Simulation summary

Q: What does LAK on r2SCAN geometries give for a Zn atom (bonded to 4 O; 3.39 Å from the defect) at an O vacancy (charge 0; the missing O was bonded to 4 In; nearest metals In at 2.0 Å, In at 2.0 Å, In at 2.5 Å, In at 3.0 Å and Zn at 3.4 Å) in amorphous In-Ga-Zn oxide (In:Ga:Zn = 10:1:1) (remark: such values missed their lab check; a learned potential made the glass; it may ionize in a larger cell; the sign means little, as η is near 1)?
A: The quadrupole coupling C_Q of ⁶⁷Zn is 14.7 MHz.

Q: What does hybrid DFT (HSE06) give for an O vacancy near the interface of amorphous HfO2 on amorphous In3GaZn2O8 (1.2 Å into the amorphous HfO2 from interface 2, at a site bonded to 3 Hf) (remark: one site in one model; shallow levels aren't counted; the defect moves or rebonds away from this site; a lower structure may be missing)?
A: The stable charge across the gap of amorphous In3GaZn2O8 is 2 e.